1. F-transfer step from adsorbed SiHF to the Mo(111) surface, SiHF* → SiH* + F*: harmonic transition-state theory on optB88-vdW//rev-vdW-DF2 (remark: the same calculation in rev-vdW-DF2 missed its lab check on barriers) log10 of the rate constant of the forward reaction in s⁻¹ at 200 °C 10.9, log10 of the rate constant of the forward reaction in s⁻¹ at 300 °C 11.3, log10 of the rate constant of the forward reaction in s⁻¹ at 400 °C 11.5, lg(k<sub>rev</sub>/s⁻¹) at 300 °C, site-normalised, unit coverages 7.5
2. the reaction CH3C(CH2)C(C)CH2* + O* → CH2C(C)C(CH2)CH2* + OH* on Ru(10-15): harmonic transition-state theory on rev-vdW-DF2 (remark: this method missed its lab check on barriers; the barrier may be too low, as DFT didn't follow the whole path) base-10 logarithm of the per-site forward rate constant in s⁻¹ at 200 °C and unit coverages -3.8, base-10 logarithm of the per-site forward rate constant in s⁻¹ at 300 °C and unit coverages -0.9, base-10 logarithm of the per-site forward rate constant in s⁻¹ at 400 °C and unit coverages 1.1, lg(k<sub>rev</sub>/s⁻¹) at 300 °C, site-normalised, unit coverages 1.9
3. IrO(CH<sub>2</sub>CHCH<sub>2</sub>)(a) → IrO(a) + CH<sub>2</sub>CHCH<sub>2</sub>(a) on the iridium (211) surface: harmonic transition-state theory on optB88-vdW//rev-vdW-DF2 (remark: the same calculation in rev-vdW-DF2 missed its lab check on barriers) log10 of the rate constant of the forward reaction in s⁻¹ at 200 °C 10.1, log10 of the rate constant of the forward reaction in s⁻¹ at 300 °C 10.6, log10 of the rate constant of the forward reaction in s⁻¹ at 400 °C 11.0, lg(k<sub>rev</sub>/s⁻¹) at 300 °C, site-normalised, unit coverages 1.2
4. the reaction HCHO* → CH2* + O* on Rh(211): harmonic transition-state theory on rev-vdW-DF2 (remark: this method missed its lab check on barriers) log10 of the rate constant of the forward reaction in s⁻¹ at 200 °C 3.0, log10 of the rate constant of the forward reaction in s⁻¹ at 300 °C 4.6, log10 of the rate constant of the forward reaction in s⁻¹ at 400 °C 5.8, lg(k<sub>rev</sub>/s⁻¹) at 300 °C, site-normalised, unit coverages 1.7, log10 of the reactive uptake coefficient per gas-surface collision at T = 300 °C -0.2